Relaxed structures from a DFT study of Sn on Al's site at the threading edge (a-type) dislocation in AlN (P63mc)

They can include metastable forms and reference structures, such as a clean host or a free molecule. Learned potentials proposed many of the starting structures, and made any amorphous part.

The defect in the dipole's cell (Al339N340Sn, charge -1), relaxed in r2SCAN:
680
Lattice="26.4386 0 -0.0002 1.6211 26.9622 -0.0001 0 0 9.9566" pbc="T T T"
N 6.077 8.881 1.843
N 8.925 9.108 1.824
N 22.107 16.173 1.825
N 20.713 18.913 1.833
N 18.989 0.128 1.899
N 22.251 0.152 1.901
N 15.703 0.254 1.899
N 25.584 0.323 1.897
N 2.458 0.491 1.897
N 12.384 0.451 1.897
N 5.771 0.658 1.9
N 9.063 0.694 1.904
N 17.412 2.834 1.897
N 20.625 2.794 1.895
N 23.853 2.846 1.897
N 0.695 2.993 1.896
N 14.157 2.97 1.9
N 4.004 3.171 1.899
N 10.834 3.192 1.893
N 7.375 3.385 1.91
N 19.071 5.482 1.891
N 22.217 5.478 1.891
N 15.932 5.571 1.894
N 25.386 5.558 1.893
N 2.15 5.721 1.896
N 12.78 5.74 1.885
N 5.381 5.959 1.903
N 8.547 6.445 1.891
N 17.611 8.227 1.885
N 20.651 8.166 1.883
N 23.701 8.205 1.882
N 26.727 8.342 1.882
N 14.604 8.376 1.887
N 3.248 8.565 1.877
N 11.649 8.56 1.881
N 19.162 10.895 1.874
N 22.148 10.877 1.873
N 16.209 11.048 1.88
N 25.12 10.994 1.875
N 1.604 11.225 1.878
N 13.286 11.253 1.881
N 4.501 11.477 1.867
N 10.444 11.587 1.864
N 7.425 11.674 1.854
N 20.65 13.548 1.859
N 23.606 13.623 1.863
N 17.725 13.708 1.871
N 14.82 13.941 1.879
N 26.5 13.898 1.877
N 2.984 14.116 1.873
N 11.928 14.192 1.875
N 5.931 14.291 1.869
N 8.943 14.311 1.871
N 19.22 16.33 1.853
N 16.347 16.62 1.875
N 24.953 16.571 1.878
N 1.458 16.767 1.873
N 13.431 16.839 1.878
N 4.424 16.932 1.875
N 7.437 17.001 1.876
N 10.453 16.97 1.878
N 23.269 19.203 1.871
N 17.952 19.274 1.862
N 26.278 19.407 1.866
N 15.024 19.486 1.877
N 2.85 19.561 1.877
N 12.02 19.622 1.881
N 5.904 19.663 1.882
N 8.97 19.684 1.882
N 20.274 21.744 1.903
N 16.966 22.025 1.894
N 27.553 22.131 1.893
N 13.76 22.219 1.89
N 4.28 22.271 1.889
N 7.439 22.345 1.89
N 10.593 22.327 1.89
N 22.247 24.379 1.906
N 18.881 24.497 1.9
N 25.66 24.636 1.896
N 15.549 24.724 1.895
N 2.53 24.797 1.894
N 5.799 24.942 1.895
N 12.266 24.925 1.896
N 9.038 25.003 1.896
N 24.397 21.977 2.031
Al 22.103 17.888 2.441
Al 21.667 20.429 2.431
Al 19.014 1.936 2.476
Al 22.244 1.956 2.476
Al 15.763 2.051 2.478
Al 25.525 2.105 2.478
Al 12.473 2.224 2.485
Al 2.386 2.276 2.478
Al 5.723 2.463 2.476
Al 9.069 2.519 2.479
Al 17.481 4.632 2.481
Al 20.642 4.591 2.479
Al 23.818 4.642 2.479
Al 0.589 4.778 2.48
Al 14.326 4.76 2.487
Al 3.831 4.958 2.478
Al 7.165 5.21 2.473
Al 19.115 7.277 2.481
Al 22.188 7.272 2.48
Al 16.062 7.367 2.485
Al 25.258 7.352 2.482
Al 1.854 7.507 2.483
Al 13.048 7.528 2.494
Al 4.807 7.72 2.481
Al 10.048 7.81 2.494
Al 7.577 8.054 2.458
Al 17.646 10.018 2.481
Al 20.652 9.954 2.478
Al 23.666 9.995 2.478
Al 26.649 10.137 2.479
Al 14.684 10.175 2.483
Al 3.139 10.362 2.477
Al 11.745 10.387 2.476
Al 6.024 10.636 2.473
Al 8.91 10.793 2.472
Al 19.152 12.674 2.475
Al 22.148 12.655 2.472
Al 16.21 12.842 2.478
Al 25.122 12.781 2.475
Al 1.589 13.027 2.475
Al 13.296 13.061 2.477
Al 4.504 13.255 2.476
Al 10.408 13.342 2.481
Al 7.437 13.417 2.479
Al 20.634 15.306 2.465
Al 23.625 15.394 2.468
Al 17.713 15.492 2.472
Al 14.824 15.745 2.476
Al 26.486 15.707 2.472
Al 2.982 15.905 2.475
Al 11.91 15.97 2.48
Al 5.943 16.061 2.478
Al 8.937 16.082 2.48
Al 19.248 18.098 2.456
Al 16.426 18.422 2.472
Al 24.832 18.41 2.457
Al 1.379 18.561 2.468
Al 13.487 18.628 2.477
Al 4.395 18.714 2.475
Al 7.439 18.782 2.477
Al 10.479 18.752 2.478
Al 18.502 21.006 2.453
Al 25.994 21.182 2.468
Al 2.725 21.343 2.467
Al 15.303 21.258 2.467
Al 5.871 21.448 2.475
Al 12.146 21.405 2.473
Al 9.007 21.468 2.475
Al 20.527 23.547 2.46
Al 24.038 23.683 2.479
Al 17.156 23.802 2.468
Al 27.354 23.902 2.463
Al 13.862 24.006 2.471
Al 4.194 24.053 2.472
Al 7.427 24.135 2.474
Al 10.632 24.118 2.474
Al 22.244 26.211 2.47
Al 18.945 26.302 2.471
Al 25.58 26.403 2.468
Al 15.626 26.509 2.475
Al 2.457 26.575 2.475
Al 5.764 26.733 2.474
Al 12.299 26.724 2.474
Al 9.041 26.806 2.474
Al 11.305 4.837 2.581
N 7.528 8.022 4.319
N 6.023 10.618 4.346
N 8.902 10.771 4.326
N 20.625 15.277 4.339
N 23.646 15.357 4.345
N 22.121 17.837 4.303
N 19.249 18.073 4.322
N 19.012 1.957 4.386
N 22.247 1.982 4.386
N 15.758 2.076 4.387
N 25.526 2.137 4.384
N 2.386 2.305 4.386
N 12.46 2.265 4.39
N 5.725 2.491 4.394
N 9.073 2.55 4.4
N 17.481 4.641 4.382
N 20.642 4.602 4.381
N 23.817 4.656 4.38
N 0.584 4.795 4.38
N 14.316 4.776 4.383
N 3.82 4.971 4.383
N 11.175 4.951 4.359
N 7.151 5.215 4.392
N 19.114 7.273 4.374
N 22.186 7.27 4.373
N 25.252 7.348 4.371
N 16.064 7.358 4.375
N 1.837 7.494 4.368
N 13.062 7.511 4.372
N 4.772 7.693 4.361
N 10.08 7.723 4.369
N 20.649 9.943 4.366
N 17.638 10.002 4.368
N 23.67 9.982 4.366
N 26.658 10.118 4.366
N 14.675 10.155 4.371
N 3.145 10.339 4.365
N 11.738 10.355 4.372
N 22.15 12.636 4.357
N 19.14 12.653 4.359
N 16.194 12.819 4.366
N 25.141 12.755 4.36
N 1.605 13.003 4.365
N 13.278 13.035 4.371
N 4.517 13.236 4.359
N 10.393 13.32 4.357
N 7.441 13.4 4.351
N 17.698 15.47 4.356
N 14.81 15.72 4.368
N 26.501 15.681 4.362
N 2.996 15.886 4.364
N 5.952 16.048 4.362
N 11.898 15.952 4.366
N 8.935 16.069 4.363
N 16.428 18.399 4.363
N 24.85 18.373 4.357
N 1.39 18.545 4.363
N 13.486 18.614 4.37
N 4.403 18.707 4.369
N 10.48 18.745 4.371
N 7.442 18.777 4.37
N 21.684 20.507 4.363
N 18.515 21.013 4.379
N 26.034 21.169 4.377
N 2.733 21.348 4.372
N 15.31 21.262 4.381
N 12.15 21.41 4.379
N 5.875 21.454 4.378
N 9.011 21.474 4.378
N 20.53 23.582 4.388
N 17.158 23.827 4.384
N 24.022 23.758 4.401
N 27.358 23.935 4.383
N 13.862 24.027 4.385
N 4.197 24.076 4.384
N 10.633 24.133 4.383
N 7.43 24.152 4.383
N 22.245 26.243 4.392
N 18.942 26.331 4.388
N 25.581 26.449 4.382
N 15.621 26.54 4.386
N 2.46 26.61 4.386
N 5.768 26.761 4.388
N 9.043 26.829 4.389
N 12.296 26.751 4.39
Al 12.757 5.738 4.948
Al 5.354 5.968 4.947
Al 8.507 6.516 4.932
Al 8.906 9.06 4.942
Al 20.767 18.891 4.916
Al 20.308 21.745 4.934
Al 18.993 0.146 4.961
Al 22.257 0.175 4.963
Al 15.705 0.275 4.961
Al 25.582 0.351 4.967
Al 2.454 0.517 4.965
Al 12.385 0.48 4.962
Al 5.768 0.679 4.963
Al 9.06 0.711 4.962
Al 17.415 2.847 4.963
Al 20.629 2.807 4.964
Al 23.855 2.865 4.963
Al 0.691 3.015 4.963
Al 14.159 2.989 4.958
Al 3.996 3.193 4.961
Al 10.835 3.248 4.952
Al 7.367 3.406 4.959
Al 19.074 5.487 4.965
Al 22.217 5.485 4.964
Al 15.935 5.573 4.963
Al 25.381 5.567 4.962
Al 2.136 5.729 4.958
Al 17.611 8.221 4.969
Al 20.651 8.164 4.967
Al 23.7 8.203 4.966
Al 26.723 8.335 4.966
Al 14.605 8.366 4.97
Al 3.238 8.548 4.965
Al 11.636 8.532 4.964
Al 6.067 8.86 4.955
Al 19.157 10.886 4.968
Al 22.151 10.87 4.967
Al 16.2 11.034 4.969
Al 25.129 10.982 4.967
Al 1.613 11.208 4.964
Al 13.274 11.231 4.967
Al 4.509 11.461 4.963
Al 10.421 11.556 4.965
Al 7.428 11.65 4.961
Al 20.647 13.537 4.965
Al 23.619 13.609 4.965
Al 17.715 13.695 4.965
Al 14.806 13.92 4.966
Al 26.512 13.882 4.961
Al 2.995 14.1 4.965
Al 11.908 14.169 4.968
Al 5.939 14.276 4.965
Al 8.936 14.298 4.965
Al 22.115 16.161 4.959
Al 19.225 16.321 4.958
Al 16.344 16.599 4.963
Al 24.955 16.554 4.953
Al 1.462 16.755 4.964
Al 13.423 16.82 4.969
Al 4.428 16.921 4.967
Al 7.437 16.993 4.967
Al 10.449 16.958 4.969
Al 23.248 19.131 4.988
Al 17.993 19.248 4.965
Al 26.263 19.387 4.972
Al 15.043 19.47 4.969
Al 2.841 19.556 4.968
Al 12.027 19.615 4.97
Al 5.901 19.661 4.968
Al 8.971 19.681 4.969
Al 16.989 22.029 4.956
Al 24.537 22.083 5.026
Al 27.555 22.146 4.967
Al 13.769 22.225 4.965
Al 4.271 22.279 4.967
Al 10.596 22.333 4.966
Al 7.437 22.352 4.967
Al 22.248 24.408 4.966
Al 18.891 24.516 4.959
Al 15.556 24.743 4.963
Al 25.67 24.677 4.982
Al 2.525 24.82 4.968
Al 12.266 24.94 4.964
Al 5.796 24.959 4.966
Al 9.037 25.017 4.965
N 6.077 8.881 6.822
N 8.925 9.108 6.802
N 4.501 11.477 6.845
N 10.445 11.587 6.842
N 7.425 11.674 6.832
N 20.65 13.551 6.839
N 23.606 13.625 6.841
N 17.725 13.708 6.849
N 5.932 14.291 6.847
N 8.943 14.311 6.849
N 22.109 16.182 6.813
N 19.219 16.331 6.831
N 24.955 16.57 6.844
N 1.461 16.764 6.849
N 20.709 18.897 6.765
N 17.953 19.275 6.847
N 26.289 19.39 6.839
N 20.247 21.755 6.843
N 24.461 21.989 6.811
N 27.573 22.137 6.848
N 18.991 0.127 6.877
N 22.253 0.149 6.879
N 15.703 0.255 6.876
N 25.583 0.324 6.876
N 2.458 0.492 6.875
N 12.384 0.452 6.874
N 5.771 0.658 6.878
N 9.063 0.694 6.882
N 17.413 2.833 6.875
N 20.626 2.793 6.874
N 23.853 2.846 6.875
N 0.695 2.993 6.875
N 14.157 2.97 6.879
N 4.004 3.171 6.878
N 10.834 3.192 6.871
N 7.375 3.385 6.888
N 19.072 5.482 6.87
N 22.217 5.478 6.869
N 15.932 5.57 6.872
N 25.386 5.558 6.871
N 2.15 5.721 6.875
N 12.78 5.74 6.864
N 5.381 5.959 6.881
N 8.547 6.445 6.869
N 17.611 8.227 6.863
N 20.651 8.167 6.861
N 23.701 8.205 6.861
N 26.727 8.342 6.86
N 14.604 8.376 6.865
N 3.248 8.565 6.855
N 11.649 8.56 6.859
N 19.163 10.896 6.853
N 22.148 10.878 6.851
N 16.209 11.048 6.858
N 25.12 10.994 6.853
N 1.604 11.225 6.855
N 13.286 11.253 6.86
N 14.82 13.941 6.858
N 26.501 13.897 6.853
N 2.984 14.115 6.851
N 11.928 14.192 6.853
N 16.347 16.62 6.853
N 13.431 16.839 6.856
N 4.425 16.931 6.853
N 7.438 17.001 6.854
N 10.454 16.97 6.856
N 23.284 19.22 6.857
N 15.024 19.486 6.855
N 2.853 19.561 6.856
N 12.02 19.622 6.859
N 5.905 19.663 6.859
N 8.971 19.684 6.86
N 16.96 22.028 6.859
N 13.758 22.22 6.866
N 4.282 22.271 6.863
N 7.44 22.345 6.866
N 10.593 22.328 6.867
N 22.24 24.372 6.883
N 18.878 24.498 6.877
N 25.672 24.64 6.881
N 15.547 24.725 6.872
N 2.534 24.799 6.872
N 5.8 24.942 6.872
N 12.265 24.925 6.874
N 9.038 25.004 6.874
Al 7.577 8.054 7.436
Al 20.634 15.31 7.446
Al 23.629 15.397 7.447
Al 26.487 15.706 7.449
Al 22.109 17.906 7.424
Al 19.252 18.098 7.441
Al 24.847 18.399 7.449
Al 21.533 20.432 7.442
Al 18.478 21.016 7.434
Al 26.027 21.17 7.42
Al 15.299 21.26 7.443
Al 20.513 23.546 7.442
Al 24.034 23.66 7.427
Al 17.151 23.803 7.444
Al 27.364 23.898 7.45
Al 13.861 24.007 7.448
Al 22.245 26.207 7.45
Al 18.944 26.303 7.449
Al 19.014 1.934 7.454
Al 22.245 1.954 7.455
Al 15.762 2.051 7.456
Al 25.525 2.105 7.458
Al 12.473 2.225 7.463
Al 2.386 2.276 7.457
Al 5.723 2.463 7.455
Al 9.068 2.519 7.457
Al 17.482 4.632 7.459
Al 20.642 4.591 7.457
Al 23.818 4.641 7.457
Al 0.589 4.778 7.458
Al 14.326 4.76 7.465
Al 3.832 4.958 7.456
Al 7.165 5.21 7.451
Al 19.115 7.277 7.46
Al 22.188 7.272 7.459
Al 16.062 7.367 7.464
Al 25.258 7.352 7.46
Al 1.854 7.507 7.462
Al 13.048 7.528 7.472
Al 4.807 7.72 7.459
Al 10.048 7.81 7.472
Al 17.646 10.018 7.46
Al 20.652 9.955 7.457
Al 23.666 9.995 7.457
Al 26.649 10.138 7.457
Al 14.684 10.175 7.461
Al 3.139 10.362 7.454
Al 11.746 10.387 7.454
Al 6.024 10.635 7.452
Al 8.91 10.793 7.45
Al 19.153 12.675 7.454
Al 22.148 12.656 7.451
Al 16.211 12.842 7.456
Al 25.122 12.782 7.453
Al 1.589 13.027 7.452
Al 13.296 13.061 7.455
Al 4.505 13.254 7.454
Al 10.408 13.342 7.459
Al 7.438 13.417 7.457
Al 17.713 15.492 7.451
Al 14.824 15.745 7.454
Al 2.984 15.902 7.454
Al 11.91 15.97 7.458
Al 5.944 16.06 7.457
Al 8.937 16.081 7.458
Al 16.425 18.421 7.452
Al 1.389 18.554 7.452
Al 13.486 18.628 7.455
Al 4.399 18.714 7.454
Al 7.44 18.781 7.456
Al 10.48 18.752 7.456
Al 2.732 21.344 7.453
Al 5.873 21.448 7.452
Al 12.145 21.406 7.45
Al 9.008 21.469 7.453
Al 4.196 24.053 7.45
Al 7.427 24.135 7.452
Al 10.632 24.118 7.452
Al 25.581 26.402 7.463
Al 15.625 26.51 7.452
Al 2.458 26.576 7.454
Al 5.764 26.733 7.452
Al 12.299 26.724 7.452
Al 9.041 26.806 7.452
Al 11.305 4.837 7.559
N 11.175 4.952 9.337
N 25.252 7.347 9.349
N 1.837 7.493 9.346
N 4.772 7.692 9.339
N 10.081 7.723 9.347
N 7.529 8.021 9.297
N 20.65 9.943 9.344
N 17.639 10.003 9.347
N 23.67 9.982 9.344
N 26.658 10.117 9.344
N 14.676 10.155 9.349
N 3.146 10.337 9.343
N 6.024 10.617 9.324
N 8.903 10.771 9.304
N 22.151 12.637 9.335
N 19.143 12.657 9.337
N 16.194 12.818 9.344
N 25.141 12.753 9.338
N 1.609 12.996 9.343
N 13.279 13.035 9.349
N 4.52 13.233 9.338
N 10.394 13.319 9.335
N 7.442 13.399 9.329
N 20.633 15.289 9.318
N 23.651 15.358 9.324
N 17.697 15.466 9.334
N 14.809 15.72 9.346
N 26.515 15.662 9.34
N 3.006 15.877 9.342
N 5.955 16.046 9.34
N 11.898 15.951 9.344
N 8.936 16.069 9.341
N 22.147 17.88 9.284
N 19.246 18.066 9.31
N 24.909 18.313 9.335
N 16.421 18.398 9.341
N 1.427 18.522 9.343
N 13.483 18.613 9.348
N 4.416 18.705 9.347
N 10.48 18.744 9.349
N 7.447 18.777 9.348
N 21.388 20.5 9.292
N 26.19 21.129 9.301
N 23.989 23.759 9.345
N 19.011 1.958 9.364
N 22.248 1.976 9.364
N 15.757 2.078 9.365
N 25.524 2.129 9.363
N 2.385 2.304 9.365
N 12.458 2.267 9.368
N 5.725 2.491 9.372
N 9.073 2.551 9.378
N 17.481 4.642 9.36
N 20.643 4.601 9.359
N 23.817 4.654 9.359
N 0.583 4.792 9.359
N 14.315 4.777 9.361
N 3.819 4.97 9.362
N 7.15 5.215 9.371
N 19.114 7.273 9.352
N 22.186 7.27 9.351
N 16.064 7.359 9.353
N 13.062 7.511 9.35
N 11.738 10.355 9.351
N 18.432 21.035 9.36
N 15.288 21.266 9.358
N 2.767 21.352 9.357
N 12.144 21.41 9.357
N 5.886 21.455 9.356
N 9.012 21.474 9.356
N 20.499 23.584 9.372
N 17.143 23.835 9.363
N 27.368 23.93 9.366
N 13.857 24.029 9.363
N 4.203 24.078 9.362
N 10.632 24.134 9.361
N 7.432 24.154 9.362
N 22.237 26.246 9.369
N 18.936 26.337 9.365
N 25.577 26.423 9.371
N 15.617 26.545 9.364
N 2.461 26.609 9.364
N 5.769 26.762 9.366
N 9.043 26.83 9.367
N 12.295 26.753 9.368
Al 18.989 0.149 9.939
Al 22.258 0.166 9.94
Al 15.702 0.279 9.94
Al 25.576 0.337 9.944
Al 2.454 0.516 9.944
Al 12.383 0.483 9.94
Al 5.768 0.68 9.941
Al 9.06 0.712 9.94
Al 17.415 2.849 9.941
Al 20.629 2.805 9.942
Al 23.855 2.862 9.941
Al 0.689 3.011 9.941
Al 14.158 2.99 9.936
Al 3.996 3.193 9.94
Al 10.835 3.249 9.93
Al 7.367 3.406 9.937
Al 19.075 5.487 9.943
Al 22.218 5.485 9.943
Al 15.935 5.574 9.941
Al 25.381 5.566 9.94
Al 2.135 5.727 9.936
Al 12.756 5.739 9.926
Al 5.354 5.967 9.925
Al 8.508 6.516 9.91
Al 17.611 8.222 9.947
Al 20.652 8.165 9.945
Al 23.7 8.202 9.945
Al 26.723 8.334 9.944
Al 14.605 8.366 9.949
Al 3.238 8.546 9.944
Al 11.637 8.532 9.943
Al 6.068 8.859 9.933
Al 8.906 9.06 9.921
Al 19.159 10.889 9.946
Al 22.151 10.871 9.945
Al 16.2 11.034 9.947
Al 25.129 10.981 9.945
Al 1.615 11.204 9.943
Al 13.274 11.231 9.946
Al 4.51 11.459 9.941
Al 7.429 11.65 9.94
Al 10.421 11.556 9.944
Al 20.651 13.545 9.942
Al 23.619 13.611 9.943
Al 17.715 13.694 9.944
Al 14.807 13.92 9.944
Al 26.517 13.873 9.94
Al 2.998 14.095 9.943
Al 11.909 14.169 9.947
Al 5.94 14.275 9.943
Al 8.937 14.297 9.943
Al 22.127 16.187 9.926
Al 19.223 16.32 9.937
Al 24.974 16.536 9.937
Al 16.344 16.599 9.941
Al 1.471 16.742 9.942
Al 13.423 16.82 9.947
Al 4.432 16.92 9.945
Al 7.439 16.993 9.946
Al 10.449 16.958 9.947
Al 20.762 18.895 9.924
Al 23.328 19.183 9.924
Al 17.984 19.254 9.936
Al 26.304 19.371 9.934
Al 15.038 19.471 9.947
Al 2.856 19.557 9.944
Al 12.025 19.615 9.948
Al 5.907 19.662 9.946
Al 8.973 19.681 9.947
Al 20.201 21.744 9.931
Sn 24.162 21.675 9.933
Al 16.951 22.04 9.944
Al 13.759 22.228 9.944
Al 4.286 22.282 9.948
Al 10.594 22.334 9.945
Al 7.441 22.353 9.946
Al 22.234 24.411 9.937
Al 18.879 24.524 9.938
Al 25.644 24.616 9.949
Al 15.549 24.75 9.942
Al 2.525 24.819 9.945
Al 12.264 24.942 9.942
Al 5.798 24.961 9.944
Al 9.037 25.018 9.943
Al 27.575 22.141 9.951
